{"formula": "(CH3)2NNH2* → CH3N(CH2)NH2* + H* on Ru(0001) precovered with 5.9 Cl/nm²", "case": "surface cell area 1.02 nm²", "xc": "harmonic transition-state theory on RPBE//rev-vdW-DF2", "remark": "any barrier to entering the layer is left out; may be too fast, as any rise to the separated fragments isn't counted", "log10 of the reactive sticking coefficient at 300 °C, neglecting site blocking by the layer": -11.9}
{"formula": "CH3OH* to CH3* + OH* conversion on an acac-precovered Mo(321) surface (1.8 acac per nm²)", "case": "1.67 nm² cell, acac: acetylacetonate", "xc": "harmonic transition-state theory on r2SCAN+rVV10//rev-vdW-DF2", "remark": "the same calculation in rev-vdW-DF2 missed its lab check on clean surfaces' barriers; the layer has a lower arrangement that the search missed; the program warned about an electronic state; any barrier to entering the layer is left out", "log10 of the reactive sticking coefficient at 300 °C, neglecting site blocking by the layer": 0.0}
{"formula": "reaction Ir(C2H4)2(acac)* → Ir(CH3C(O)CC(CH3)O)(C2H4)2* + H* on Ir(211) precovered with 4.4 Al per nm²", "case": "1.82 nm² cell, acac: acetylacetonate", "xc": "harmonic transition-state theory on RPBE//rev-vdW-DF2", "remark": "the barrier may be far too high, as the path may not begin at the reactant's lowest pose; may be too fast, as any rise to the separated fragments isn't counted", "log10 of the probability of reaction per surface impingement from the gas at 300 °C": -0.2}
{"formula": "reaction Rh(EtCp)(chd)* → Rh(cyclo[C(CHCH3)CHCHCHCH])(chd)* + H* on Rh(211) precovered with 7.9 O per nm²", "case": "1.78 nm² cell, chd: 1,3-cyclohexadiene", "xc": "harmonic transition-state theory on r2SCAN+rVV10//rev-vdW-DF2", "remark": "the same calculation in rev-vdW-DF2 missed its lab check on clean surfaces' barriers; the layer rearranges into a higher form than its reference, and a lower one may exist; the slab's lower magnetic state isn't used; may be too fast, as any rise to the separated fragments isn't counted", "log10 of the reactive sticking coefficient at 300 °C, neglecting site blocking by the layer": 0.0}
{"formula": "bond scission in Ru(CO)4* to give Ru(CO)3* and CO* on Al-terminated RuAl(100) with a pre-existing H adlayer of 13.0 atoms per nm²", "case": "surface cell area 1.07 nm²", "xc": "harmonic transition-state theory on r2SCAN+rVV10//rev-vdW-DF2", "remark": "the same calculation in rev-vdW-DF2 missed its lab check on clean surfaces' barriers; the saddle has no imaginary mode on a rigid slab; the layer rearranges into a higher form than its reference, and a lower one may exist; may be too fast, as any rise to the separated fragments isn't counted", "log10 of the reactive sticking coefficient at 300 °C, neglecting site blocking by the layer": 0.0}